Computed values

Au1 In1 Mg2 (P4/mmm) by r2SCAN+rVV10 → volume 19.3 Å³/atom
Ca1 Cu1 (Cmcm) by r2SCAN+D4 → volume 23.3 Å³/atom
Ag4 In2 Sc5 Ti1 (I4/mmm) by DFT (r2SCAN) → volume 20.4 Å³/atom
Mo1 N3 V2 (R32) by hybrid DFT (HSE06) → volume 8.8 Å³/atom